Calculated properties

Crystal, Space group, Method, Remark, K_0 [GPa]
Ag2 Cu1 Se4 Sn1, I-4, MACE-MPA-0 (machine-learned potential), -, 45
Bi4 Co1 Ni3 Zr4, P-43m, DFT-r2SCAN, -, 118
Ca2 Ga3 Ni2, C2/m, MACE-MPA-0 (machine-learned potential), -, 57
RbNaCdSe2, Cccm, DFT-r2SCAN, -, 19
Li5 Y3, Amm2, DFT-r2SCAN, doubtful, 24
Ag5Cu4, R3, PET-MAD-S 1.6 (machine-learned potential), -, 108
Fe5 Pd2 Pt5, C2/m, SevenNet-0 (machine-learned potential), -, 148
Al1 Mg5 Pt6, Immm, SevenNet-0 (machine-learned potential), -, 129
Zr3Ti3CoSe2, P-62m, DFT-HSE06, -, 144
Nb1 Sb1 Zr1, Fmmm, DFT-HSE06, -, 141
Y3NiSn5, P-62m, MACE-MPA-0 (machine-learned potential), doubtful: the cell is unstable against strain in DFT, 63
HfZrMoS6, P312, rev-vdW-DF2, -, 43